Calculated properties

crystal; symmetry; case; functional; remark; result
MnGaSi; I4/mmm; -; PBEsol; -; "C33 260.1 GPa; C44 59.31 GPa; isotropic Poisson ratio (VRH) 0.278; longitudinal sound speed in the polycrystalline material 6.318 km s⁻¹; speed of sound (shear waves, polycrystal) 3.504 km s⁻¹; θD from elastic constants 492.2 K"
ordered Sn0.5Ge1.5C; P3m1; -; PBEsol; -; enthalpy of formation 0.64 eV per atom
ZrCaP; P4/nmm; (100) surface, 10.3 Å film; HSE06; -; density of states N(E) averaged over approximately EF ± 0.2 eV 0.458 states/eV per atom
Zr2HfN; Immm; (100) surface, 9.9 Å film; r2SCAN; -; "avg. NN distance rNN 2.195 Å; z_max − z_min of the slab's atomic positions 8.616 Å; minimum atomic pair distance r_min 2.161 Å"
Ga2InNi2; P-3m1; (10-10) surface, 11.0 Å film; r2SCAN; -; γ_surf 1.56 J/m^2
Ba4GeP; P4/mmm; neutral Ba vacancy, 24-atom cell, from the pure elements; PBEsol; -; energy of formation 1.16 eV
Cu7Ag2; C2/m; -; PBEsol; -; atomic volume 12.6 A^3/atom
Pt4Fe; I4/m; -; HSE06; -; enthalpy of formation -0.31 eV per atom
Ni2Mo3O8; P63mc; Au substituting for Ni (6-fold site), 1 in 4; r2SCAN; doubtful: the moment doesn't fit the electron count, so bands are partly filled on this k-mesh; "net magnetic moment of the simulation cell (spin only) 6.36 Bohr magnetons; maximum site-projected spin moment 1.658 Bohr magnetons"
SnTaHfSe6; Cm; 2D sheet, 1 layer; r2SCAN+D3(BJ)-ATM+SOC; -; density of states N(E) averaged over approximately EF ± 0.2 eV 0.237 states/eV per atom
ordered Mg0.2Hg0.8Te; R3m; -; r2SCAN; -; atomic volume 35.2 A^3/atom
Zr3NbC2N2; P-6m2; (11-20) surface, 4.8 Å film; HSE06; -; computed energy band gap 0.00 eV
Sn2In7Ag3; P3m1; neutral H_i center, 36-atom cell; LDA; -; density of states N(E) averaged over approximately EF ± 0.4 eV 0.388 states/eV per atom
Ga2In3As4Sb; R3m; (11-20) surface, 6.4 Å film; MS0; -; conduction band minimum below the vacuum level 4.50 eV
TaNb3Se8; P-3m1; -; vdW-DF-cx; -; density of states N(E) averaged over approximately EF ± 0.4 eV 0.556 states/eV per atom
ZnRh3La2Ge4; P-4m2; -; r2SCAN; -; "a-axis length 4.330 Å; unit-cell parameter c 10.09 Å"